First-principles data

With MACE-MPA-0 (machine-learned potential), we obtain for a neutral Ta-on-Pd antisite in Ta2Pd (space group Fmmm) (27-atom cell, Ta-rich) an E_f of 0.55 eV.
With DFT-r2SCAN, we obtain for a neutral O vacancy (next to 3 Al and 1 Li) in LiAl5O8 (space group P4332) (56-atom cell) a mean outward relaxation of the nearest neighbours around the defect of -0.029 Å and a maximum host-atom displacement of 0.150 Å.
Calculations on an As atom occupying a N lattice site in hexagonal tricobalt nitride (1 in 6) with MACE-MPA-0 (machine-learned potential) yield a substitution energy E_sub of 1.35 eV.
With DFT-r2SCAN, we obtain for Cd2CuP2O8 (space group P-1) a net magnetic moment μ of 0.08 Bohr magnetons per atom.
Calculations on tetragonal C1 N1 O2 Sc4 (space group I4/mmm) with DFT-r2SCAN yield a lattice constant a of 4.522 Å and a unit-cell parameter c of 8.971 Å.
Calculations on a (100)-oriented tetragonal Ag1 I4 Li2 Na1 surface (space group I-42m) (9.9 Å film) with DFT-PBEsol yield an ionization energy of 5.97 eV.
Calculations on a neutral C vacancy in Fe3ZnC (space group Pm-3m) (35-atom cell, from the pure elements) with DFT-r2SCAN yield an E_f of -0.71 eV.
With DFT-r2SCAN, we obtain for a (110)-oriented tetragonal Ru5 Si1 Ti4 surface (space group P4/mmm) (8.6 Å film) a computed E_gap of 0.00 eV.